DFT results

| Crystal | Case | Method | Remark | Result |
|---|---|---|---|---|
| a-SiCN:H with 39 at.% H (modeled as Si36N22C28H54) | one CO molecule, at one cell's bottleneck, in a ring of 12 Si, 5 C and 7 N atoms, centred 1.38 Å from the nearest atom of the undisturbed glass, closest contact C to H 2.02 Å | r2SCAN+rVV10 | not checked against measurements; the glass is a bond-switching model; for the intact gas, which may also react with the glass | energy barrier for permeation from the gas phase to the highest saddle point on the most favourable path through the glass 1.31 eV; bottleneck energy of the easiest diffusion path through the glass, relative to the most stable site 1.68 eV; ZPE correction to the permeation barrier 0.05 eV |
| a-C:H (36 at.% H, C96H54) | one Ne atom, at one cell's bottleneck, centred 1.89 Å from the nearest atom of the undisturbed glass, closest contact Ne to H 1.99 Å | r2SCAN on r2SCAN+rVV10 geometries | not checked against measurements; the glass is a bond-switching model | energy barrier for permeation from the gas phase to the highest saddle point on the most favourable path through the glass 0.51 eV; bottleneck energy of the easiest diffusion path through the glass, relative to the most stable site 0.57 eV |
| a-SiO2 | one CO molecule | r2SCAN+rVV10 | not checked against measurements; a learned potential made the glass | median permeation activation energy E_P (5 cells, maximum along the most favorable pathway through the glass, measured from the free gas) 0.69 eV; E_perm incl. ZPE (top of easiest path through the glass vs. free gas, median of 5 cells) 0.74 eV; median diffusion barrier over 5 cells (highest point on the lowest-barrier path through the glass, relative to the lowest-energy site) 0.99 eV; zero-point-corrected migration barrier (maximum along the most favorable pathway through the glass, referenced to the deepest site, median of 5 simulation cells) 1.02 eV |
| a-Si2N2O | one Ne atom | PBE0-D3(BJ) on r2SCAN+rVV10 geometries | not checked against measurements; a learned potential made the glass | median permeation activation energy E_P (5 cells, maximum along the most favorable pathway through the glass, measured from the free gas) 1.91 eV; median diffusion barrier over 5 cells (highest point on the lowest-barrier path through the glass, relative to the lowest-energy site) 1.82 eV |
| bridged organosilica glass (SiCOH) with 25% CH2 and 75% O bridges (simulated as Si32C16O48H32) | one triplet O2 molecule, at one cell's bottleneck, centred 1.78 Å from the nearest atom of the undisturbed glass, closest contact O to H 2.22 Å | PBE0-D3(BJ) on r2SCAN+rVV10 geometries | not checked against measurements; the glass is a bond-switching model; the search can miss sites where the gas takes an electron or reacts | energy barrier for permeation from the gas phase to the highest saddle point on the most favourable path through the glass 0.14 eV; bottleneck energy of the easiest diffusion path through the glass, relative to the most stable site 0.33 eV |
| BPSG dielectric containing three boron and two phosphorus atoms per 14 silicon atoms (represented by Si28B6P4O75) | one He atom | r2SCAN on r2SCAN+rVV10 geometries | not checked against measurements; the glass is a bond-switching model | median permeation activation energy E_P (5 cells, maximum along the most favorable pathway through the glass, measured from the free gas) 0.22 eV; median diffusion barrier over 5 cells (highest point on the lowest-barrier path through the glass, relative to the lowest-energy site) 0.22 eV |
| Si28B24N54C8H10 model of amorphous SiBCN with 8 at.% hydrogen | one HF molecule, at one cell's bottleneck, centred 2.46 Å from the nearest atom of the undisturbed glass, closest contact H to C 1.97 Å | PBE0-D3(BJ) on r2SCAN+rVV10 geometries | not checked against measurements; the glass is a bond-switching model; for the intact gas, which may also react with the glass; the gas reacts beyond the saddle | energy barrier for permeation from the gas phase to the highest saddle point on the most favourable path through the glass -0.14 eV; bottleneck energy of the easiest diffusion path through the glass, relative to the most stable site 0.62 eV |
| amorphous SiOCN with 11% H (modelled as Si40O40N18C10H14) | one Kr atom, at one cell's bottleneck, in a ring of 9 Si, 2 C, 4 N and 3 O atoms, centred 1.82 Å from the nearest atom of the undisturbed glass, closest contact Kr to H 2.44 Å | rev-vdW-DF2 on r2SCAN+rVV10 geometries | not checked against measurements; the glass is a bond-switching model | energy barrier for permeation from the gas phase to the highest saddle point on the most favourable path through the glass 1.83 eV; bottleneck energy of the easiest diffusion path through the glass, relative to the most stable site 2.17 eV |
| a-Nb2O5 | one H2 molecule, at one cell's bottleneck, in a ring of 5 Nb and 5 O atoms, centred 1.75 Å from the nearest atom of the undisturbed glass, closest contact H to O 2.12 Å | r2SCAN+rVV10 | not checked against measurements; a learned potential made the glass | energy barrier for permeation from the gas phase to the highest saddle point on the most favourable path through the glass 0.99 eV; bottleneck energy of the easiest diffusion path through the glass, relative to the most stable site 1.14 eV; ZPE correction to the permeation barrier 0.15 eV |
| H12Si108 model of a-Si:H with 10% H | one NH3 molecule, at one cell's bottleneck, in a ring of 12 Si atoms, centred 2.25 Å from the nearest atom of the undisturbed glass, closest contact H to H 1.79 Å | r2SCAN on r2SCAN+rVV10 geometries | not checked against measurements; a learned potential made the glass; bonds of the glass change; for the intact gas, which may also react with the glass; another electronic state may be lower; a lower path may be missing | energy barrier for permeation from the gas phase to the highest saddle point on the most favourable path through the glass 2.87 eV |
| a-TiO2 | one He atom, at one cell's bottleneck, in a ring of 6 Ti and 6 O atoms, centred 1.34 Å from the nearest atom of the undisturbed glass, closest contact He to O 2.02 Å | rev-vdW-DF2 on r2SCAN+rVV10 geometries | not checked against measurements; a learned potential made the glass; bonds of the glass change | energy barrier for permeation from the gas phase to the highest saddle point on the most favourable path through the glass 1.53 eV; bottleneck energy of the easiest diffusion path through the glass, relative to the most stable site 1.41 eV |
| amorphous fluorinated silicon oxide (SiOF) with 7 at.% fluorine (simulation cell Si36F8O68) | one N2 molecule, at one cell's bottleneck, centred 2.49 Å from the nearest atom of the undisturbed glass, closest contact N to F 2.69 Å | r2SCAN+rVV10 | not checked against measurements; the glass is a bond-switching model | energy barrier for permeation from the gas phase to the highest saddle point on the most favourable path through the glass 0.15 eV; bottleneck energy of the easiest diffusion path through the glass, relative to the most stable site 0.42 eV; ZPE correction to the permeation barrier 0.04 eV |
| methylated silica glass (SiCOH) with three Si atoms for every two methyl groups (simulation cell Si27C18O45H54) | one Ne atom | r2SCAN on r2SCAN+rVV10 geometries | not checked against measurements; the glass is a bond-switching model; in some cells a lower path may be missing, or the top is approximate, as no saddle converged | median permeation activation energy E_P (5 cells, maximum along the most favorable pathway through the glass, measured from the free gas) 0.10 eV; median diffusion barrier over 5 cells (highest point on the lowest-barrier path through the glass, relative to the lowest-energy site) 0.16 eV |
| a-Si4O5N2 | one N2 molecule | r2SCAN+rVV10 | not checked against measurements; a learned potential made the glass | median permeation activation energy E_P (5 cells, maximum along the most favorable pathway through the glass, measured from the free gas) 1.71 eV; E_perm incl. ZPE (top of easiest path through the glass vs. free gas, median of 5 cells) 1.78 eV; median diffusion barrier over 5 cells (highest point on the lowest-barrier path through the glass, relative to the lowest-energy site) 1.99 eV; zero-point-corrected migration barrier (maximum along the most favorable pathway through the glass, referenced to the deepest site, median of 5 simulation cells) 2.03 eV |
| phosphosilicate glass with one P to eight Si (modelled as Si32P4O74) | one Kr atom, at one cell's bottleneck, in a ring of 11 Si, 1 P and 12 O atoms, centred 2.07 Å from the nearest atom of the undisturbed glass, closest contact Kr to O 2.65 Å | r2SCAN+rVV10 | not checked against measurements; the glass is a bond-switching model | energy barrier for permeation from the gas phase to the highest saddle point on the most favourable path through the glass 1.37 eV; bottleneck energy of the easiest diffusion path through the glass, relative to the most stable site 1.70 eV; ZPE correction to the permeation barrier 0.02 eV |
| a-AlN | one H2 molecule, at one cell's bottleneck, in a ring of 4 Al and 4 N atoms, centred 1.72 Å from the nearest atom of the undisturbed glass, closest contact H to N 1.65 Å | r2SCAN+rVV10 | not checked against measurements; a learned potential made the glass; for the intact gas, which may also react with the glass | energy barrier for permeation from the gas phase to the highest saddle point on the most favourable path through the glass 2.91 eV; bottleneck energy of the easiest diffusion path through the glass, relative to the most stable site 2.26 eV; ZPE correction to the permeation barrier 0.20 eV |